Computed values

Calculations on LiMoO2 (space group I41/amd) with r2SCAN+U, by a search for non-collinear orders yield a net moment μ_net with unconstrained spin directions of 0.00 μB per formula unit.
With r2SCAN+rVV10, by a search for non-collinear orders, we obtain for Os2Fe2Hg3BaO12 (space group Pn-3, No. 201) a net moment μ_net with unconstrained spin directions of 0.00 μB per formula unit.
Calculations on Zr2FeMnO5N (space group P31m, No. 157) with r2SCAN+U, by a search for non-collinear orders yield a net moment μ_net with unconstrained spin directions of 0.00 μB per formula unit.
Calculations on Tc3ScCu3PrO12 (space group R-3, No. 148) with r2SCAN+U+rVV10, by a search for non-collinear orders (remark: 4f moments left out) yield a net moment μ_net with unconstrained spin directions of 3.45 μB per formula unit.
Calculations on Mn3Cu2Se4 (space group P-43m, No. 215) with r2SCAN, by a search for non-collinear orders yield a net moment μ_net with unconstrained spin directions of 0.00 μB per formula unit.
Calculations on Fe2Mn9Li4GeO16 (space group P-4m2, No. 115) with r2SCAN+U, by a search for non-collinear orders yield a net moment μ_net with unconstrained spin directions of 6.16 μB per formula unit.
With r2SCAN, by a search for non-collinear orders, we obtain for Mg8Fe2O11 (space group P-1) a net moment μ_net with unconstrained spin directions of 0.00 μB per formula unit.
Calculations on Fe2O3 (space group Cmc21) with r2SCAN+U, by a search for non-collinear orders yield a net moment μ_net with unconstrained spin directions of 0.00 μB per formula unit.
With r2SCAN+U, by a search for non-collinear orders, we obtain for MnO (space group Pca21, No. 29) a net moment μ_net with unconstrained spin directions of 0.00 μB per formula unit.
Calculations on Rh4FeCuLi2O9 (space group R3m, No. 160) with r2SCAN+U, by a search for non-collinear orders yield a net moment μ_net with unconstrained spin directions of 0.00 μB per formula unit.
Calculations on NbCrS2 (space group Pc, No. 7) with r2SCAN+rVV10, by a search for non-collinear orders yield a net moment μ_net with unconstrained spin directions of 0.00 μB per formula unit.
With r2SCAN+U, by a search for non-collinear orders, we obtain for MoFeO3 (space group C2/m, No. 12) a net moment μ_net with unconstrained spin directions of 0.00 μB per formula unit.